Within r2SCAN, an O atom (bonded to 2 Ga and 1 Zn; 2.82 Å from the defect) (the lower in shift of 2 such) at an O vacancy (charge 0; the missing O was bonded to 1 In, 1 Ga and 1 Zn; nearest metals Ga at 1.5 Å, In at 1.9 Å, Zn at 2.2 Å, Ga at 3.3 Å and Ga at 3.4 Å) in low-density a-InGaZnO₄ (ρ = 4.75 g/cm³) (remark: not checked against measurements; a learned potential made the glass; with the core hole its sign may differ) is found to have an O 1s BE shift (initial state only) vs. mean O BE of the defect-free film of -0.39 eV and a defect-induced initial-state shift in the O 1s binding energy of the same atom of -0.11 eV.